r²SCAN gives tetragonal In2Al3Sb5(100) (I-4m2) (4.5 Å film) a surface energy of 0.5 J/m².
r²SCAN predicts that Zr substituting for Ti in TiCu2 (P6/mmm) (1 in 9) has a density of states within about 0.4 eV of the Fermi level of 0.657 states/eV per atom.
r²SCAN gives Zr_Ta (site 2 of 2) in calciotantite (CaTa4O11) (1 in 8) a net spin moment of the cell of 1 μB and a largest spin moment on one atom of 0.410 μB.
TM predicts that half-Heusler ZrRuSb(110) (6.6 Å film) has a density of states within about 0.2 eV of the Fermi level of 1.150 states/eV per atom.
SevenNet-l3i5 (machine-learned potential) gives V_In^0 (next to 1 Ga, 4 In and 7 Mg) in triclinic Mg4In5Ga (P-1) (30-atom cell, from the pure elements) a formation energy of 0.5 eV.
PET-OMat-S (machine-learned potential) gives Co2NiGa3 (P4/mmm) a formation energy of -0.3 eV per atom.
r2SCAN+rVV10 gives Re2SeTe3 (P-1) a lattice constant a of 6.949 Å, a lattice constant b of 7.117 Å and a lattice constant c of 7.159 Å.
GGA-PBEsol gives V_Li^0 in tetragonal lithium gallium oxide (I-42d) (32-atom cell) a calculated widest gap near the Fermi level of 2.960 eV and a calculated gap between filled and empty levels of 0.000 eV. Experimentally, undoped LiGaO2 (orthorhombic, Pna21) has a band gap of 5.6 eV.
GGA-PBEsol gives orthorhombic Cu2GeS2Se(010) (Imm2) (22.4 Å film) a work function of 4.6 eV.
EAM (force field) gives Ag7Cu3 (P4/mmm) a shear modulus (Hill average) of 30.75 GPa, a Young's modulus (Hill average) of 84.56 GPa, an elastic constant C11 of 151.3 GPa, an elastic constant C12 of 77.94 GPa, an elastic constant C13 of 107.3 GPa and an elastic constant C33 of 127.4 GPa.
LDA predicts that Bi_Cu in stannite Cu2HgSiTe4 (1 in 8) (remark: doubtful: it includes the strain energy of another functional's geometry) has a substitution energy of 2.5 eV.
HSE06 gives C_O (6-fold site) in tetragonal strontium hafnium oxide (I4/mcm) (1 in 18) (remark: doubtful: it includes the strain energy of another functional's geometry) a substitution energy of 9.0 eV.
MACE-MPA-0 (machine-learned potential) predicts that hexagonal LaNiSb (P6_3/mmc) has a volume of 24 Å³ per atom.
GGA-PBEsol gives monoclinic Ga6PAs5(010) (Cm) (6.0 Å film) a surface energy of 0.7 J/m².
PET-OMat-S (machine-learned potential) predicts that Pt_Ag in monoclinic AgP3O8 (C2/m) (1 in 4) has a substitution energy of 2.9 eV.
r2SCAN+D3(BJ) predicts that monoclinic Ti2Sn3S4Se6 (Cm) has a mean spacing of the layers of 6.053 Å.